Calculated properties

crystal; functional; remark; base-10 logarithm of the forward reaction rate constant in s⁻¹ at 200 °C; base-10 logarithm of the forward reaction rate constant in s⁻¹ at 300 °C; base-10 logarithm of the forward reaction rate constant in s⁻¹ at 400 °C; base-10 logarithm of the per-site reverse rate constant in s⁻¹ at 300 °C and unit coverages; log10 of the fraction of gas-phase collisions with the surface that lead to reaction at 300 °C
the reaction Mo((CH3)3CN)2Cl2* → Mo(CH3C(CH2)(CH3)N)((CH3)3CN)Cl2* + H* on Mo(110); harmonic transition-state theory on r2SCAN+rVV10//rev-vdW-DF2; "the same calculation in rev-vdW-DF2 missed its lab check on barriers; it probably has a faster way to split"; 6.7; 7.8; 8.5; -0.4; 0.0